{"formula": "cubic Mo", "sg": "Im-3m", "case": "substitutional Sc on the Mo site at the 1/2⟨111⟩ edge dislocation, 1/2⟨111⟩(110) slip system, dislocation line along ⟨112⟩, one defect every 7.7 Å along the dislocation", "xc": "r2SCAN on PBEsol geometries", "remark": "this method missed its lab check in other metals", "binding energy to the dislocation (positive if they attract) [eV]": 0.90}
{"formula": "amorphous In-Ga-Zn oxide (In:Ga:Zn = 2:1:1)", "case": "O atom (bonded to 2 In, 1 Ga and 1 Zn; 3.96 Å from the defect) at interstitial H (charge -1; as H on metal; nearest metals Zn at 1.7 Å, Zn at 1.8 Å, In at 2.1 Å, In at 3.1 Å and In at 3.3 Å)", "xc": "r2SCAN", "remark": "not checked against measurements; a learned potential made the glass; usually not the lowest form at this charge; without the cell's charged background, about 0.2 eV higher per unit of positive charge; with the core hole its sign may differ", "initial-state O 1s binding-energy shift (relative to its element's mean in the defect-free film) [eV]": 0.52, "initial-state O 1s binding-energy shift (relative to the same atom without the defect) [eV]": -0.02}
{"formula": "clean RuAl(110)", "case": "surface Ru atom (bonded to 6 Al and 4 Ru, and to O of the adsorbate; level with the adsorbate-free surface's top heavy atom; one of 4 alike) beside reacted H2O2 (split into 2 × OH (on Al and Ru)), coverage 1.00 × 10¹⁴ cm⁻²", "xc": "r2SCAN+rVV10", "remark": "other products may be lower", "shortest bond length Ru-Al [Å]": 2.49, "longest bond length Ru-Al [Å]": 2.84, "shortest bond length Ru-Ru [Å]": 2.87, "longest bond length Ru-Ru [Å]": 3.08, "bond length Ru-O (to the adsorbate) [Å]": 2.22}
{"formula": "orthorhombic Hg2Rb", "sg": "Imma", "case": "r²SCAN geometry, a < b < c setting", "xc": "PBEsol + Boltzmann transport with a constant relaxation time", "remark": "the same calculation in r2SCAN missed its lab check on Hall coefficients for a constant mean free path", "ordinary weak-field Hall coefficient at 295 K (negative if electron-like) (field along a) [×10⁻¹⁰ m³/C]": -5.67, "ordinary weak-field Hall coefficient at 295 K (negative if electron-like) (field along b) [×10⁻¹⁰ m³/C]": -5.18, "ordinary weak-field Hall coefficient at 295 K (negative if electron-like) (field along c) [×10⁻¹⁰ m³/C]": -3.08, "ordinary weak-field Hall coefficient at 295 K (negative if electron-like) (averaged over directions) [×10⁻¹⁰ m³/C]": -4.64}
{"formula": "pristine C54 TiSi2(001)", "case": "surface Ti atom (bonded to H and 8 Si, and to Si of the adsorbate; level with the adsorbate-free surface's top heavy atom) beside reacted SiH2I2 (split into SiH2 (on Si and Ti) and 2 × I (on Ti)), coverage 0.64 × 10¹⁴ cm⁻²", "xc": "r2SCAN on r2SCAN+rVV10 geometries", "remark": "the thin slab distorts; the surface is metastable, as it has a lower form; other products may be lower", "Bader charge of Ti (ground state) [e]": 1.29, "Bader charge of Ti (with the core hole, counting its charge) [e]": 0.88}
{"formula": "second transition state in the aqueous cleavage of the Si-O bond of Si(OSiH3)2(OH)-OSiH3 (a cluster model of SiO2) by H2O2 (keeping its O-O bond)", "case": "3 further explicit waters, etchant at 1 mol/L, associative path; at this point: H transfer", "xc": "ωB97M-V/SMD//B3LYP-D4", "Si-O Wiberg bond order (bond to the leaving group)": 0.43, "intrinsic atomic orbital charge on the central Si [e]": 1.85, "intrinsic atomic orbital charge on the leaving O [e]": -0.91}
{"formula": "unsupported 6-cation-layer (001) slab cleaved from ferroelectric o-HfO2 (Pca21)", "case": "polar axis c, 1×2 cell, with 2 × (OH⁻ added on the positive face and H⁺ added on the negative face), doped with 1 Si for Hf per 52 Å² cell, dopants in the middle layers", "xc": "LDA on r2SCAN+rVV10 geometries", "remark": "not checked against measurements; sensitive to the arrangement of H; its sign can depend on which middle layer the dopants took", "change on doping in the vacuum-level step (polarization's positive face minus polarization's negative face) [eV]": 0.93}
{"formula": "cubic ScAl3", "sg": "Pm-3m", "case": "isolated 1.02 nm thick (100) slab, thickness 5 atomic layers, two Al-terminated surfaces, plus an ordered top-side N adlayer, areal density 6 at./nm²", "xc": "PBEsol on rescaled r2SCAN geometries", "remark": "this method missed its lab check on elements' work functions", "work function (mean of the top and bottom faces) [eV]": 4.32}
{"formula": "ferroelectric TaLiO3", "sg": "R3c", "case": "substitutional F on the O site", "xc": "HSE06", "distance from the F atom to its nearest neighbour, Li (charge +1) [Å]": 2.08, "displacement of the F atom from the lattice site (charge +1) [Å]": 0.08, "distance from the F atom to its nearest neighbour, Li (charge 0) [Å]": 2.03, "displacement of the F atom from the lattice site (charge 0) [Å]": 0.10}
{"formula": "hexagonal Ti", "sg": "P6_3/mmc", "case": "hydrogen atoms inserted at random interstitial positions, c = 3.1/100 per lattice site", "xc": "r2SCAN on PBEsol geometries", "density of states at the Fermi level [states/(eV atom)]": 0.85}
{"formula": "dissociation of Rh(acac)(CO)* into Rh(CO)* and acac* on the Rh(211) surface", "case": "acac: acetylacetonate", "xc": "harmonic transition-state theory on optB88-vdW//rev-vdW-DF2", "remark": "the same calculation in rev-vdW-DF2 missed its lab check on barriers", "log10 of the forward rate constant in s⁻¹ (200 °C)": 7.9, "log10 of the forward rate constant in s⁻¹ (300 °C)": 8.6, "log10 of the forward rate constant in s⁻¹ (400 °C)": 9.1, "log10 of the backward rate constant in s⁻¹ (300 °C, per site at unit coverages)": 8.4}
{"formula": "two-atom system of uncharged Cd and W in free space", "case": "lowest-lying electronic state obtained", "xc": "scalar-relativistic r2SCAN", "highest occupied orbital energy (2.6 Å apart) [eV]": -4.27}
{"formula": "gas-phase silylation Si(CH3)3(N(CH3)2) + SiH4 → CH3Si(CH3)2SiH3 + HN(CH3)2", "xc": "transition-state theory with Eckart tunneling on PBE0-D3(BJ)//ωB97X-D3(BJ)", "remark": "not checked against measurements", "log10 of the rate constant in cm³ molecule⁻¹ s⁻¹ (100 °C, high-pressure limit)": -38.0, "log10 of the rate constant in cm³ molecule⁻¹ s⁻¹ (200 °C, high-pressure limit)": -32.8, "log10 of the rate constant in cm³ molecule⁻¹ s⁻¹ (300 °C, high-pressure limit)": -29.4, "log10 of the rate constant in cm³ molecule⁻¹ s⁻¹ (400 °C, high-pressure limit)": -27.0}
{"formula": "In-doped zinc-blende AlN (33.3% of cations replaced)", "case": "fully relaxed, single Al32In16N48 SQS", "xc": "HSE06 on r2SCAN+rVV10 geometries", "remark": "this method missed its lab check", "calculated band gap (counting any defect levels) [eV]": 3.03}
{"formula": "monoclinic ZnGaInO4", "sg": "P2/m", "case": "substitutional Ag on the Ga site, cation-ordered structure, total magnetic moment 1 μB for q = -1 and 0 μB for q = -2", "xc": "HSE06", "remark": "from an extrapolated curve; such barriers missed their lab check, and real ones can be far lower", "classical capture barrier from the configuration-coordinate curves (hole capture at charge -2) [eV]": 0.57}
{"formula": "regular near-interface Si–Si bond in SiO2/Si(001) model 3", "case": "1.6 Å into the Si from interface 1, total charge 0, reaction: Si-Si + HF → Si-F + H-Si", "xc": "HISS + transition-state theory with a kT/h prefactor", "remark": "one path at one site in one model; an end point may not be fully relaxed; not checked against measurements", "log10 of the zero-point-corrected forward rate per second (at 125 °C)": -10.8, "log10 of the zero-point-corrected forward rate per second (at 400 °C)": -0.9, "log10 of the zero-point-corrected reverse rate per second (at 125 °C)": -14.3, "log10 of the zero-point-corrected reverse rate per second (at 400 °C)": -2.9}
{"formula": "hydrogen interstitial (H_i) in a-In-Ga-Zn-O with In:Ga:Zn = 1:4:1", "case": "site average", "xc": "DD-PBE0", "remark": "a learned potential made the glass; not checked against measurements", "transition level below conduction band (+1/-1, counting only the hydride at -1) [eV]": -0.10}
{"formula": "gas-phase abstraction from GeH4 by OH to form GeH3 and H2O", "xc": "PW6B95-D3(BJ)//ωB97X-D3(BJ)", "reaction enthalpy at 298 K [kJ/mol]": -131.5}
{"formula": "TiCl4 adsorbate on 4H-SiC(0001) with a complete Si–OH termination layer", "case": "undissociated, 1.02 molecules/nm²", "xc": "rev-vdW-DF2//r2SCAN+rVV10", "remark": "not checked against measurements; an idealized termination", "adsorption energy (negative if bound) [eV]": -0.34}
{"formula": "an isolated pair of neutral Ru and Au atoms", "case": "lowest electronic state found, head-on collision, by centre-of-mass energy", "xc": "scalar-relativistic Hartree-Fock", "remark": "not checked against measurements", "distance of closest approach (at 1000 eV) [Å]": 0.739, "distance of closest approach (at 3000 eV) [Å]": 0.542}
{"formula": "the gas-phase dissociative ionization e⁻ + SiH2Cl → SiHCl + H⁺ + 2 e⁻", "xc": "ωB97M-V//ωB97X-D3(BJ)", "remark": "not checked against measurements", "thermochemical threshold energy at 0 K [eV]": 15.82}
{"formula": "second intermediate in the aqueous cleavage of the Si-Si bond of SiH2(OH)-Si(OH)3 (a cluster model of silicon) by water", "case": "3 further explicit waters, in pure water, associative path; at this point: with the bond broken and a new group on the center", "xc": "ωB97M-V/SMD//B3LYP-D4", "intrinsic atomic orbital charge on the central Si [e]": 1.38, "intrinsic atomic orbital charge on the leaving Si [e]": 0.85}
{"formula": "breakup of the free negative ion BH(CO)⁻ into B(CO)⁻ and H fragments", "xc": "ωB97M-V//ωB97X-D3(BJ)", "remark": "not checked against measurements", "dissociation energy at 0 K [eV]": 3.70}
{"formula": "the gas-phase dissociative ionization e⁻ + CNMe → NMe⁺ (rearranged) + C + 2 e⁻", "case": "parent molecule: methyl isocyanide", "xc": "PBE0-D3(BJ)//ωB97X-D3(BJ)", "thermochemical threshold energy at 0 K [eV]": 16.29}
{"formula": "gas-phase reaction GaH2Cl → GaHCl + H", "xc": "ωB97M(2)//PBE0-D3(BJ)", "remark": "not checked against measurements", "bond dissociation enthalpy at 298 K [kJ/mol]": 330.1}
{"formula": "amorphous In-Ga-Zn oxide (In:Ga:Zn = 4:2:3)", "case": "Ga atom (bonded to 4 O; 2.75 Å from the defect) at interstitial H (charge +1; as a hydroxyl; nearest metals Ga at 2.5 Å, In at 2.5 Å, In at 2.6 Å, Ga at 2.7 Å and In at 2.8 Å)", "xc": "r2SCAN", "remark": "such values missed their lab check; a learned potential made the glass", "quadrupole coupling C_Q of ⁷¹Ga [MHz]": 11.8, "field-gradient asymmetry η": 0.82}
{"formula": "clean rutile GeO2(110)", "case": "surface Ge atom (bonded to 5 O; 1.5 Å below the surface's top heavy atom; one of 6 alike)", "xc": "PBEsol ΔSCF on r2SCAN+rVV10 geometries", "remark": "its lab check passed, but had no case like this; a 3p hole stands in for the 3d one; less sure, as electrons probably drifted into a level that the hole pulls down", "core-level Ge 3d5/2 binding energy (from the vacuum level, calibrated to one measured line) [eV]": 38.89, "core-level Ge 3d5/2 binding-energy shift (relative to the substrate's own line) [eV]": 0.65}
{"formula": "a shorted capacitor of wurtzite Al0.67Sc0.33N (0001) between Si-ended NiSi2(111) electrodes", "case": "8 cation planes thick, ordered alloy with zigzag chains of the rarer cation, fluorite-type NiSi2 strained to fit the film, abrupt single-domain model, polarized from bottom to top, with one N moved from the film's outermost layer into the electrode at the bottom interface, one per 83 Å², neutral cell", "xc": "PBEsol on r2SCAN+rVV10 geometries", "remark": "not checked against measurements; an electrode reconstructed; the defect is spread over several sites", "energy to move that N into the electrode [eV]": 2.45}
{"formula": "RuO(CH3)F3···Al(CH3)2F product complex formed by gas-phase ligand exchange between RuOF4 and Al(CH3)3", "case": "in the singlet electronic state", "xc": "ωB97X-D3(BJ)", "Ru-F distance (bond that the reaction breaks) [Å]": 2.24, "Ru-F Mayer bond order (bond that the reaction breaks)": 0.32, "Al-C distance (bond that the reaction breaks) [Å]": 4.34, "Al-C Mayer bond order (bond that the reaction breaks)": 0.00, "Ru-C distance (bond that the reaction forms) [Å]": 2.05, "Ru-C Mayer bond order (bond that the reaction forms)": 1.01}
{"formula": "H–Si(111) (one H on each surface Si)", "case": "ordered monolayer of the alkyne C6H10 (Si-H* + R-C≡CH → Si-CH=CHR*, R = butyl), molecular coverage 3.91 nm⁻², 2 per periodic cell", "xc": "BEEF-vdW on rev-vdW-DF2 geometries", "remark": "this kind of calculation missed its lab check; such changes were mostly too negative", "change in work function on coating (the step in the vacuum level, with no band bending) [eV]": -1.01}
{"formula": "Al impurity in the coherent twin boundary (Σ3 [1-10](111) symmetric tilt) of FCC Ir", "case": "replacing Ir, 5.21 solute atoms per nm²", "xc": "r2SCAN + Landauer transport", "remark": "this method missed its lab check on pure metals' clean boundaries; may not be converged", "specific resistance added to the clean boundary's [fΩ m²]": 0.554, "specific resistance [fΩ m²]": 0.652, "mean electron reflection probability [%]": 55.3, "Landauer conductance per area [×10¹⁵ S/m²]": 0.8476}
{"formula": "Ge(SH)3 + SH⁺ product channel in the gas-phase dissociation of Ge(SH)4⁺", "xc": "ωB97M-V//ωB97X-D3(BJ)", "remark": "not checked against measurements", "dissociation energy at 0 K [eV]": 4.42}